crystal  case  method  remark  result
Zn substituting for Mo at the (112)[1-10] symmetric tilt grain boundary in C11b MoSi2  1.22 solute atoms per nm²  RPBE  not checked against measurements  most-stable-site segregation energy, bulk MoSi2 same-site reference, negative when bound -1.03 eV
Σ17(334)[1-10] STGB in diamond-cubic Si  -  HSE06  from thin grains and few k-points, so it can be tenths of an eV off; may depend on the cell's size  computed energy gap 1.20 eV; EHO − E_VBM(bulk) -0.03 eV; lowest unoccupied level relative to the bulk conduction band minimum 0.03 eV
the reaction CH3F* → CH3* + F* on Si-terminated CoSi2(111)  -  r²SCAN+rVV10//rev-vdW-DF2  the same calculation in rev-vdW-DF2 missed its lab check; only an estimate, as no saddle converged  activation energy from the adsorbed reactant 0.19 eV; transition-state energy referenced to the vapor-phase reactant -0.01 eV
unsupported 6-cation-layer (100) slab cleaved from ferroelectric o-Hf0.5Zr0.5O2 (Pca21)  polar axis c, Hf and Zr in alternate planes, with 2 H2O taken up on each face per 26 Å² cell  r²SCAN+rVV10  this method missed its lab check  surface energy per unit area (mean of both faces, relative to the crystal and free H2O at 0 K) -0.05 J m-2; E_ads per H2O on the clean slab (negative if exothermic) -1.535 eV
α-quartz SiO2(0001) with 9.7 geminal silanols per nm²  etch step (*O)2SiF(OH) + HCl(g) → (*O)2SiClF + H2O(g) (HCl replacing OH), 1.44 nm² cell  r²SCAN+rVV10  -  pre-reaction highest occupied energy level of the slab with respect to vacuum -8.19 eV; slab conduction band minimum (CBM) including surface states, relative to vacuum, before reaction -1.93 eV; vacuum-referenced energy of the slab's highest occupied state after reaction and desorption of any volatile product -8.19 eV; E_LUMO − E_vac of the slab (after the step, any gaseous product desorbed) -1.94 eV
a-In-Ga-O (cation ratio In:Ga = 1:1)  In atom (neighbours O at 2.00, 2.05 and 2.14 Å; H at 1.71 Å; nearest metal In at 3.19 Å; 1.71 Å from the defect) at interstitial H (charge -1; as H on metal; nearest metals In at 1.7 Å, In at 2.0 Å, Ga at 3.2 Å, Ga at 3.5 Å and In at 3.5 Å)  LAK on r²SCAN geometries  such values missed their lab check, which had only other elements; a learned potential made the glass; usually not the lowest form at this charge; includes a lasting rearrangement of the glass  indium-115 quadrupolar coupling C_Q 399 MHz; asymmetry parameter η of the electric field gradient tensor 0.67
boundary of a (11-25) twin in WC (structure type WC)  -  r2SCAN  -  distance from the centre of the largest interstitial void to the nearest atomic nucleus 2.02 Å
the gas-phase dissociation SiEtF⁻ → SiEt⁻ + F  -  ωB97M-V//ωB97X-D3(BJ)  not checked against measurements  ΔE_diss(0 K) 5.95 eV